Task: estimate the HISS result for Be_{i} in elemental silicon (net spin 1 μB at charge +1 and 0 μB at charge 0, in a metastable form at charge 0) (remark: such values missed their lab check).
Answer: vertical emission energy for recombination of a conduction band electron with the defect in charge state +1 0.17 eV, vertical defect-to-conduction-band transition energy, initial charge 0 0.27 eV, vertical emission energy for radiative hole capture at charge state 0 1.15 eV and vertical photoionisation energy for hole release from charge state +1 1.25 eV

Q: What does HISS give for Rh on Hf's site in monoclinic HfO2 (P21/c) (net spin 1 μB at charge -2 and 0 μB at charge -3, in a metastable form at charge -3) (remark: a lower electronic state was found; the host also self-traps holes; such values missed their lab check)?
A: The vertical emission energy for radiative hole capture at charge state -3 is 3.46 eV.